fluorinated monoclinic HfO2(-111) surface (18.3 F/nm²), surface Hf atom (bonded to 5 F and O, and to N of the adsorbate; 0.7 Å below the adsorbate-free surface's top heavy atom) beside intact adsorbed ZrCp(NMe2)3, adsorbate coverage of 0.76 per nm²
functional: r²SCAN+rVV10
remark: the surface is metastable, as it has a lower form; partly dissociated, with a bond stretched by over 18%; a bond of the surface opens
minimum bond distance r_min(Hf–F): 1.97 Å
longest Hf-F bond distance: 2.23 Å
Hf–O bond length: 2.31 Å
d(Hf–N_ads): 2.15 Å